[DFT-r2SCAN] cubic Laves phase ScFe2, (100) face, terminated by 2 Fe, with Sc beneath and, on the other side, Sc-terminated, with 2 Fe beneath: average surface energy = 2.10 J/m², mean direction-averaged surface stress (tensile positive) = 1.0 N/m